Computed values

Si0.5Ge0.5(100) with Si–OH and Ge–H on each dimer, the two orientations alternating along the row, recoil ejection of Si(OH) from the surface, kick along the outward normal to the group Si(OH) as a whole, which has 2 Si-Ge and 1 Si-Si bonds to the surface and whose Si lies 2.13 Å below the highest atom, 1.22 nm² cell at 0 K
functional: r2SCAN molecular dynamics
remark: not checked against measurements; a weaker kick sends it skimming sideways, and might free it in the end; the threshold for a recoil of one of its atoms alone could be quite different
minimum recoil kinetic energy needed to escape the surface: 7.89 eV
recoil-threshold to frozen-atom-removal energy ratio: 1.33